DFT results

rearranged form of amorphous Si3N4 with NH2 and NH, one impact of a neutral 5 eV H atom, incident along the normal, on a line that passes 1.12 Å from N 4.2 Å below the top and 0.41 Å from Si 5.2 Å below the top, slab at 0 K, depths below the host's highest atom, negative above it / r²SCAN molecular dynamics (remark: one trajectory, not a mean; a learned potential made the glass) / distance from the projectile to its nearest atom (at 0.3 fs): 2.87 Å / distance from the projectile to its nearest atom (at 2.3 fs): 2.49 Å / distance from the projectile to its nearest atom (at 4.4 fs): 2.23 Å / distance from the projectile to its nearest atom (at 6.4 fs): 2.12 Å / distance from the projectile to its nearest atom (at 8.4 fs): 2.21 Å / distance from the projectile to its nearest atom (at 10.4 fs): 2.24 Å
bare W(100), one impact of a neutral 15 eV He atom, incident along the normal, on a line that passes 0.35 Å from W 1.5 Å below the top and 1.87 Å from W 3.1 Å below the top, slab at 0 K, depths below the host's highest atom, negative above it / r²SCAN molecular dynamics (remark: one trajectory, not a mean) / distance from the projectile to its nearest atom (at 17.8 fs): 1.52 Å / distance from the projectile to its nearest atom (at 24.7 fs): 1.87 Å / distance from the projectile to its nearest atom (at 27.4 fs): 2.47 Å / distance from the projectile to its nearest atom (at 30 fs): 2.93 Å / distance from the projectile to its nearest atom (at 35.1 fs): 3.74 Å
graphite (0001) substrate, one impact of a neutral 5 eV Ar atom, approach at 45° from perpendicular, extrapolated incoming path passing two first-layer C atoms at 1.42 and 0.43 Å, target temperature 0 K, depth increasing inward from the highest host atom / r²SCAN molecular dynamics (remark: one trajectory, not a mean) / distance from the projectile to its nearest atom (at 1.3 fs): 3.50 Å / distance from the projectile to its nearest atom (at 15.6 fs): 2.92 Å / distance from the projectile to its nearest atom (at 28.6 fs): 2.47 Å / distance from the projectile to its nearest atom (at 44.2 fs): 2.35 Å / distance from the projectile to its nearest atom (at 62.4 fs): 2.55 Å / distance from the projectile to its nearest atom (at 80.6 fs): 2.84 Å
F-terminated Si(100)-(2×1) (one F per dimer atom), one impact of a neutral 15 eV Ar atom, incident along the normal, on a line that passes 1.31 Å from Si 2.5 Å below the top and 0.63 Å from Si 3.9 Å below the top, slab at 0 K, depths below the host's highest atom, negative above it / r²SCAN molecular dynamics (remark: one trajectory, not a mean) / distance from the projectile to its nearest atom (at 48.8 fs): 2.66 Å / distance from the projectile to its nearest atom (at 57.7 fs): 2.28 Å / distance from the projectile to its nearest atom (at 68.5 fs): 1.97 Å / distance from the projectile to its nearest atom (at 82.6 fs): 2.27 Å / distance from the projectile to its nearest atom (at 157.6 fs): 2.81 Å / distance from the projectile to its nearest atom (at 211.6 fs): 2.54 Å
clean (111)-oriented platinum surface, one impact of a neutral 6.8 eV Xe atom, approach at 30° from perpendicular, extrapolated incoming path passing two first-layer Pt atoms at 0.85 and 1.93 Å, target temperature 0 K, depth increasing inward from the highest host atom / r²SCAN molecular dynamics (remark: one trajectory, not a mean) / distance from the projectile to its nearest atom (at 1.3 fs): 4.43 Å / distance from the projectile to its nearest atom (at 24 fs): 3.80 Å / distance from the projectile to its nearest atom (at 44.4 fs): 3.27 Å / distance from the projectile to its nearest atom (at 64.9 fs): 2.79 Å / distance from the projectile to its nearest atom (at 86.4 fs): 2.43 Å / distance from the projectile to its nearest atom (at 118.6 fs): 2.17 Å
bare monoclinic HfO2(-111), one impact of a neutral 50 eV Ar atom, incident along the normal, on a line that passes 0.80 Å from O 1.2 Å below the top and 1.59 Å from Hf 1.2 Å below the top, slab at 0 K, depths below the host's highest atom, negative above it / r²SCAN molecular dynamics (remark: one trajectory, not a mean) / distance from the projectile to its nearest atom (at 25.2 fs): 1.59 Å / distance from the projectile to its nearest atom (at 30.4 fs): 1.83 Å / distance from the projectile to its nearest atom (at 79.3 fs): 2.15 Å / distance from the projectile to its nearest atom (at 173.9 fs): 2.41 Å / distance from the projectile to its nearest atom (at 244.6 fs): 2.18 Å / distance from the projectile to its nearest atom (at 384.7 fs): 2.17 Å